Simulation summary

Within DFT (LDA), InAl₄N₂P₃ (space group I4̄m2) is found to have a density of states within about 0.2 eV of the Fermi level of 0.094 states/eV per atom.
orthorhombic HgO (under uniaxial strain of -1.6% in the [010] direction) was studied in rev-vdW-DF2, where its onset of strong absorption (10 per μm) equals 2.437 eV, its reflectance at 589 nm equals 24.03 %, its refractive index at 589 nm equals 2.898, its extinction coefficient at 589 nm equals 0.251, its refractive index at 193 nm equals 2.023 and its extinction coefficient at 193 nm equals 1.232. In experiments on unstrained HgO (Pnma), the refractive index is 2.5 (293 K).
Within PET-OMAD-S+D3(BJ) (machine-learned potential), BiGaWO₆ (bismuth gallium tungsten oxide) (space group P312) (remark: without LO-TO splitting) is found to have a highest zone-center phonon frequency of 778 cm⁻¹.
SrPt2AlGe (space group P4/nmm) was studied in hybrid DFT (HSE06), where its density of states within about 0.2 eV of the Fermi level equals 0.476 states/eV per atom.
BaAu2Bi2 (space group P21/m) was studied in r²SCAN-L (remark: doubtful: it includes the strain energy of another functional's geometry), where its formation energy equals -0.53 eV per atom.
Within DFT (PBEsol), Cu₂CoI₄ (copper cobalt iodide) (space group Fmm2) ((001) biaxial strain, ε = +0.75%) is found to have a volume of 29.1 Å³ per atom.
Within DFT (r2SCAN), GaLuO3 (space group R3m) is found to have a hole mass (harmonic mean over directions) of 1.783 m_e.
Within r²SCAN+rVV10, intermetallic NbZn₄ (space group R3̄m) (constrained to the NbAu₄ lattice) is found to have a density of states within about 0.2 eV of the Fermi level of 0.592 states/eV per atom.